DFT results

Calculations on the splitting of surface-bound H<sub>2</sub>O into surface-bound OH and H on the iridium (111) surface already carrying 1.9 cyclopentadienyl ligands per square nanometer (A = 1.61 nm²) with harmonic transition-state theory on RPBE//rev-vdW-DF2 (remark: the layer rearranges into a lower form than its reference; the layer has a lower arrangement that the search missed; counts from the reactant's rearranged layer; the top may be too high, as its layer is in a higher form than the reactant's) yield a decadic logarithm of the forward rate coefficient in s⁻¹ at 200 °C of 5.8, a decadic logarithm of the forward rate coefficient in s⁻¹ at 300 °C of 6.8 and a decadic logarithm of the forward rate coefficient in s⁻¹ at 400 °C of 7.6. With harmonic transition-state theory on rev-vdW-DF2, we obtain for (CH<sub>3</sub>)<sub>3</sub>CNH<sub>2</sub>* → CH<sub>3</sub>C(CH<sub>2</sub>)(CH<sub>3</sub>)NH<sub>2</sub>* + H* on Rh(111) at an hfac precoverage of 1.3 nm⁻² (1.57 nm² cell, hfac: hexafluoroacetylacetonate) (remark: this method missed its lab check on clean surfaces' barriers; may be too fast, as any rise to the separated fragments isn't counted) a decadic logarithm of the forward rate coefficient in s⁻¹ at 200 °C of 7.7, a decadic logarithm of the forward rate coefficient in s⁻¹ at 300 °C of 8.6 and a decadic logarithm of the forward rate coefficient in s⁻¹ at 400 °C of 9.3. With harmonic transition-state theory on optB88-vdW//rev-vdW-DF2, we obtain for the reaction Ru(acac)2(CO)2* → Ru(acac)(CO)2* + acac* on Ru(10-15) precovered with 5.9 NH per nm² (1.69 nm² cell, acac: acetylacetonate) (remark: the same calculation in rev-vdW-DF2 missed its lab check on clean surfaces' barriers; the layer rearranges into a higher form than its reference, and a lower one may exist; the search may have missed a lower arrangement of the layer; DFT didn't follow the whole path; may be too fast, as any rise to the separated fragments isn't counted) a decadic logarithm of the forward rate coefficient in s⁻¹ at 200 °C of -1.1, a decadic logarithm of the forward rate coefficient in s⁻¹ at 300 °C of 1.8, a decadic logarithm of the forward rate coefficient in s⁻¹ at 400 °C of 3.8 and a log₁₀ of the reaction probability per gas-surface collision at 300 °C, without blocking by the layer of 0.0. Calculations on splitting of (CH3)2NNH2* into N(CH3)2* and NH2* on the (110) face of molybdenum with preadsorbed bromine at 5.3 × 10¹⁴ cm⁻² (surface cell area 1.12 nm²) with harmonic transition-state theory on r2SCAN+rVV10//rev-vdW-DF2 (remark: the same calculation in rev-vdW-DF2 missed its lab check on clean surfaces' barriers; the layer rearranges into a higher form than its reference, and a lower one may exist; may be too fast, as any rise to the separated fragments isn't counted) yield a decadic logarithm of the forward rate coefficient in s⁻¹ at 200 °C of 8.4, a decadic logarithm of the forward rate coefficient in s⁻¹ at 300 °C of 9.3 and a decadic logarithm of the forward rate coefficient in s⁻¹ at 400 °C of 9.9.